Compound, System, Functional, Remark, Result
the reaction Si2H6* → 2 SiH3* on Si-terminated NbSi2(10-12) precovered with 5.2 I per nm², 1.53 nm² cell, optB88-vdW//rev-vdW-DF2, "the same calculation in rev-vdW-DF2 missed its lab check on clean surfaces' barriers; the layer rearranges into a higher form than its reference, and a lower one may exist; an adsorbed state may be short-lived; no saddle, and the path may rise further", energy of the proposed path's top above the separately adsorbed products 2.60 eV
cleavage of Si₃H₈* into SiH₃SiHSiH₃* and H* on the (111) face of Ni/Si-terminated NiSi predosed with 0.6 iPr-dad per square nanometre, "1.54 nm² cell, iPr-dad: 1,4-diisopropyl-1,4-diazabutadiene", rev-vdW-DF2, "this method missed its lab check on clean surfaces' barriers; getting through the layer probably has a higher barrier; no saddle, as the path falls straight to the products; the top lies below the separated reactants or products", energy of the proposed path's top above the separately adsorbed products 1.28 eV; energy of the proposed path's top relative to the gas-phase reactant -0.70 eV
the reaction Al(CH3)3* → Al(CH3)2* + CH3* on Al-terminated Al3Ti(110) precovered with 3.6 N(CH3)2 per nm², 1.4 nm² cell, RPBE//rev-vdW-DF2, "the layer rearranges into a higher form than its reference, and a lower one may exist; an adsorbed state may be short-lived; the barrier may be far too high, as the top wasn't joined to the reactant; no saddle, as the path falls straight to the products; further bonds break past the saddle", energy of the proposed path's top above the separately adsorbed products 1.16 eV
the reaction H2O2* → 2 OH* on Mo(110) precovered with 1.7 PhEt per nm², "1.75 nm² cell, PhEt: ethylbenzene", optB88-vdW//rev-vdW-DF2, "the same calculation in rev-vdW-DF2 missed its lab check on clean surfaces' barriers; the search may have missed a lower arrangement of the layer; no saddle, as the path falls straight to the products; a reactant or product has no intact minimum", energy of the proposed path's top above the separately adsorbed products 5.21 eV; energy of the proposed path's top relative to the gas-phase reactant -0.78 eV
the reaction SiH3CH3* → SiH2CH3* + H* on Si-terminated TaSi2(10-12) precovered with 7.9 CH3O per nm², 1.53 nm² cell, r2SCAN+rVV10//rev-vdW-DF2, "the same calculation in rev-vdW-DF2 missed its lab check on clean surfaces' barriers; the surface itself rearranges; the layer rearranges into a higher form than its reference, and a lower one may exist; an adsorbed state may be short-lived; the layer rearranges into a lower form than its reference; the layer has a lower arrangement that the search missed; counts from the reactant's rearranged layer; the top may be too high, as its layer is in a higher form than the reactant's; the search may have missed a lower arrangement of the layer; may include a further rebuilding of the surface; the barrier may be far too high, as the top wasn't joined to the reactant; no saddle, as the path falls straight to the products", energy of the proposed path's top above the separately adsorbed products 0.50 eV